Computed values

cubic AgCo4Se8 [F-43m] by r²SCAN -> bare plasma frequency ω_pl 2.52 eV, root-mean-square Fermi velocity 2.67 ×10⁵ m/s, product of resistivity and mean free path 23.4 ×10⁻¹⁶ Ω m²
hexagonal YAuGe [P6_3mc] by r²SCAN -> Y 4d electron count per atom (filled states) 2.1, Y 4d-band center vs. E_F (occupied states) -3.61 eV, Au 5d electron count per atom (filled states) 9.5, Au 5d-band center vs. E_F (occupied states) -6.00 eV, Ge 4s electron count per atom (filled states) 1.4, Ge 4s-band center vs. E_F (occupied states) -9.65 eV
Mg2CuAl3 [P63/mmc] by r²SCAN -> real part of the dielectric function at 633 nm -23, ε″(633 nm) 33
orthorhombic Bi24V2O41 [P222] by r2SCAN shifted to the HSE06 gap -> refractive index for 589 nm light polarised parallel to the a-axis 2.44, n_b(589 nm) 2.46, real part of the refractive index for E ∥ c at 589 nm 2.41
RuOF2 [Pca21] by r2SCAN+rVV10 -> average Bader charge of Ru 2.02 e, average Bader charge of O -0.93 e, average Bader charge of F -0.55 e
rhombohedral Cs2K2ZnSb2 [R-3m] by r2SCAN+rVV10 -> E above hull 39 meV atom⁻¹, cohesive energy per atom 2.07 eV/atom, crystallographic density D_x 3.28 g/cc, formation energy E_f calculated with spin–orbit coupling (SOC) -0.548 eV/atom
tetragonal SrCdF4 [I4_1/a] by r²SCAN -> CBM effective mass 0.54 m_e
Y3Pt4Ge6 [P21/m] by r²SCAN -> partial DOS of Y 4d states at E_F per eV and Y atom 0.45, partial DOS of Pt 5d states at E_F per eV and Pt atom 0.21, partial DOS of Ge 4s states at E_F per eV and Ge atom 0.055, partial DOS of Ge 4p states at E_F per eV and Ge atom 0.27
La2CoGa2 [C2/m] by r²SCAN -> computed energy band gap 0.00 eV
triclinic Bi2MgTiO6 [P1] by r²SCAN -> CBM effective mass 0.39 m_e
triclinic ZrS2Br2 [P-1] by r2SCAN+rVV10 -> principal EFG component V_zz at the Zr site 1.38 ×10²¹ V/m², electric field gradient asymmetry η at the zirconium nucleus 0.79, Zr NQCC (absolute value) 5.88 MHz, maximum zirconium nuclear quadrupole resonance (NQR) frequency 1.61 MHz
orthorhombic MgAuZn [Cmcm] by r²SCAN -> principal EFG component V_zz at the Mg site 0.46 ×10²¹ V/m², electric field gradient asymmetry η at the magnesium nucleus 0.01, Mg NQCC (absolute value) 2.23 MHz, maximum magnesium nuclear quadrupole resonance (NQR) frequency 0.668 MHz, principal EFG component V_zz at the Zn site 8.11 ×10²¹ V/m², electric field gradient asymmetry η at the zinc nucleus 0.14